First-principles data

Q: What does r2SCAN give for Na3Ru4P4 [I4/mmm, #139]?
A: The bulk modulus is 94 GPa.

Task: estimate the r2SCAN result for TiBe2Ga [Fm-3m, #225].
Answer: bulk modulus 115 GPa